First-principles data

According to r²SCAN, hexagonal Pd2InGa (P63/mmc, No. 194) has a Bader partial charge averaged over Pd sites of -0.60 e, a Bader partial charge averaged over In sites of 0.68 e and a Bader partial charge averaged over Ga sites of 0.52 e.
According to r²SCAN, cubic TiTaZn4 (F-43m, No. 216) has an ε″ (interband, 3 eV) of 13 and an ε″ (interband, 5 eV) of 7.7.